r²SCAN ΔSCF gives an In atom (with a share of the trapped electrons; neighbours O at 2.11, 2.16 and 2.34 Å; nearest metal Ga at 2.62 Å; 1.58 Å from the defect) at an O vacancy (charge 0; the missing O was bonded to 1 In, 1 Ga and 1 Zn; nearest metals In at 1.6 Å, Ga at 1.6 Å, Zn at 2.7 Å, Zn at 3.1 Å and Ga at 3.4 Å) in am-InGaZnO4 (remark: not checked against measurements; a learned potential made the glass) an In 3d chemical shift in binding energy, referenced to the average of all In sites in the defect-free film of -0.12 eV.